[r²SCAN] a-InGaZnO4 model prepared by cooling at 270 K/ps, Ga atom (bonded to 5 O; 2.47 Å from the defect) at interstitial H (charge -1; as a hydroxyl; nearest metals Ga at 2.5 Å, Ga at 2.6 Å, Zn at 2.6 Å, Ga at 2.8 Å and Zn at 2.9 Å) (remark: not checked against measurements; a learned potential made the glass; it may ionize in a larger cell; metals trap two of the electrons, and in HSE06 such forms are almost never as stable as charge +1; without the cell's charged background, about 0.2 eV higher per unit of positive charge; with the core hole its sign may differ): initial-state Ga 1s binding-energy shift (relative to its element's mean in the defect-free film) = 0.25 eV, initial-state Ga 1s binding-energy shift (relative to the same atom without the defect) = 0.33 eV
[r²SCAN] Ga2O3 with an amorphous structure, Ga atom (bonded to 5 O; 2.77 Å from the defect) at interstitial H (charge +1; as a hydroxyl; nearest metals Ga at 2.3 Å, Ga at 2.4 Å, Ga at 2.4 Å, Ga at 2.8 Å and Ga at 3.0 Å) (remark: not checked against measurements; a learned potential made the glass; without the cell's charged background, about 0.2 eV higher per unit of positive charge; with the core hole its sign may differ): initial-state Ga 1s binding-energy shift (relative to its element's mean in the defect-free film) = -0.12 eV, initial-state Ga 1s binding-energy shift (relative to the same atom without the defect) = 0.16 eV
[r²SCAN] amorphous In-Ga-Zn oxide (In:Ga:Zn = 2:1:1), Ga atom (bonded to 4 O; 3.61 Å from the defect) at interstitial H (charge -1; as H on metal; nearest metals In at 1.8 Å, In at 1.9 Å, Ga at 2.8 Å, In at 3.4 Å and Ga at 3.5 Å) (remark: not checked against measurements; a learned potential made the glass; usually not the lowest form at this charge; without the cell's charged background, about 0.2 eV higher per unit of positive charge; with the core hole its sign may differ): initial-state Ga 1s binding-energy shift (relative to its element's mean in the defect-free film) = 0.04 eV, initial-state Ga 1s binding-energy shift (relative to the same atom without the defect) = -0.10 eV